S2 Se4 Sn1 Ta1 Zr1, freestanding sheet
functional: PBEsol
remark: doubtful: it includes the strain energy of another functional's geometry
energy of mixing from ZrTaSnS6 and ZrTaSnSe6 as such sheets: -2.773 meV/atom